First-principles data

crystal & space group & system & theory & result \\
\hline
rhombohedral Zr3Al4C6 (zirconium aluminum carbide) & R-3m, #166 & T/K = 600 & r2SCAN & Λ_median of heat-carrying phonons 15 nm; v_median of heat-carrying phonons 3.6 km/s; median lifetime of the phonons responsible for heat conduction 4.0 ps \\
RbGeBr3 & Pna21 & holes & HSE06 with spin–orbit coupling & S at carrier concentration 1e+18 cm⁻³ and T = 300 K 348 μV K⁻¹; S at carrier concentration 1e+19 cm⁻³ and T = 300 K 164 μV K⁻¹; S at carrier concentration 1e+20 cm⁻³ and T = 300 K 49 μV K⁻¹ \\